DFT results

Crystal  Space group  Method  Average imaginary part of the interband relative permittivity (800–2500 nm)
Pt4GaSi3  Pm  r2SCAN meta-GGA  8.6